First-principles data

- the reaction Hf(N(CH3)2)Cp(NH)* → HfCp(NH)* + N(CH3)2* on Hf/N-terminated HfN(100): harmonic transition-state theory on r²SCAN+rVV10//rev-vdW-DF2 (remark: the same calculation in rev-vdW-DF2 missed its lab check on barriers) log10 of the forward rate constant in s⁻¹ (200 °C) -0.5, log10 of the forward rate constant in s⁻¹ (300 °C) 1.9, log10 of the forward rate constant in s⁻¹ (400 °C) 3.6, log10 of the backward rate constant in s⁻¹ (300 °C, per site at unit coverages) 5.6
- N₂H₄* → 2 NH₂* over ruthenium(101̄5) bearing 1.8 (EtCp) per nm², periodic surface cell of 1.69 square nanometres: harmonic transition-state theory on optB88-vdW//rev-vdW-DF2 (remark: the same calculation in rev-vdW-DF2 missed its lab check on clean surfaces' barriers) log10 of the forward rate constant in s⁻¹ (200 °C) 11.4, log10 of the forward rate constant in s⁻¹ (300 °C) 11.8, log10 of the forward rate constant in s⁻¹ (400 °C) 12.0, log10 of the backward rate constant in s⁻¹ (300 °C, per site at unit coverages) -11.8
- reaction ZrCpCl3* → ZrCpCl2* + Cl* on Al-terminated D023-ZrAl3(110): harmonic transition-state theory on rev-vdW-DF2 (remark: this method missed its lab check on barriers) log10 of the forward rate constant in s⁻¹ (200 °C) 11.6, log10 of the forward rate constant in s⁻¹ (300 °C) 11.8, log10 of the forward rate constant in s⁻¹ (400 °C) 11.9, log10 of the backward rate constant in s⁻¹ (300 °C, per site at unit coverages) 7.1, log10 of the reaction probability per collision from the gas (300 °C) 0.0
- transfer of a single chlorine atom from adsorbed Al(N(CH₃)₂)Cl₂ to the aluminum-terminated NiAl(100) surface leaving adsorbed Al(N(CH₃)₂)Cl: harmonic transition-state theory on rev-vdW-DF2 (remark: this method missed its lab check on barriers) log10 of the forward rate constant in s⁻¹ (200 °C) 10.3, log10 of the forward rate constant in s⁻¹ (300 °C) 10.7, log10 of the forward rate constant in s⁻¹ (400 °C) 11.1, log10 of the backward rate constant in s⁻¹ (300 °C, per site at unit coverages) 9.1, log10 of the reaction probability per collision from the gas (300 °C) 0.0
- the reaction CH3C(CH)OH* → CH3C(CH)O* + H* on Ir(100): harmonic transition-state theory on RPBE//rev-vdW-DF2 log10 of the forward rate constant in s⁻¹ (200 °C) 10.4, log10 of the forward rate constant in s⁻¹ (300 °C) 10.9, log10 of the forward rate constant in s⁻¹ (400 °C) 11.3, log10 of the backward rate constant in s⁻¹ (300 °C, per site at unit coverages) 3.9
- reaction Ti(CH2)* → Ti* + CH2* on Si/Ti-terminated C54-TiSi2(131) (axes a < b < c): harmonic transition-state theory on rev-vdW-DF2 (remark: this method missed its lab check on barriers) log10 of the forward rate constant in s⁻¹ (200 °C) 8.9, log10 of the forward rate constant in s⁻¹ (300 °C) 9.6, log10 of the forward rate constant in s⁻¹ (400 °C) 10.2, log10 of the backward rate constant in s⁻¹ (300 °C, per site at unit coverages) 8.8
- Cp(ads) → cyclo[CCHCHCHCH](ads) + H(ads) on the Si-terminated (110) surface of Mo₅Si₃: harmonic transition-state theory on r²SCAN+rVV10//rev-vdW-DF2 (remark: the same calculation in rev-vdW-DF2 missed its lab check on barriers) log10 of the forward rate constant in s⁻¹ (200 °C) 6.3, log10 of the forward rate constant in s⁻¹ (300 °C) 7.5, log10 of the forward rate constant in s⁻¹ (400 °C) 8.4, log10 of the backward rate constant in s⁻¹ (300 °C, per site at unit coverages) 2.7
- HCO(ad) → CH(ad) + O(ad) on Al/Co-terminated CoAl(110) precovered with Al(CH₃) at 3.3 × 10¹⁴ cm⁻², periodic surface cell of 0.91 square nanometres: harmonic transition-state theory on RPBE//rev-vdW-DF2 (remark: the program warned about an electronic state) log10 of the forward rate constant in s⁻¹ (200 °C) 8.5, log10 of the forward rate constant in s⁻¹ (300 °C) 9.3, log10 of the forward rate constant in s⁻¹ (400 °C) 9.8, log10 of the backward rate constant in s⁻¹ (300 °C, per site at unit coverages) 1.7